First-principles data

Calculations on In4Sb4Se3S in Cm with OFR2 (remark: doubtful: it includes the strain energy of another functional's geometry) yield an energy of mixing from InSbSe and InSbS in the Pm structure of -0.039 meV/atom.